Simulation summary

orthorhombic Sb2S3(101) on top of tetragonal PbTiO3(100)
functional: r2SCAN+rVV10 with HSE06 band edges
valence band offset of the film with respect to the substrate: 1.01 eV
conduction band offset of the film with respect to the substrate: -0.0580 eV

cubic BaSnO3(100) covered by cubic CsBr(110)
functional: r2SCAN+rVV10
ideal work of separation: 0.685 J/m2
minimum interfacial distance: 2.82 Å
interfacial dipole: -1.13 eV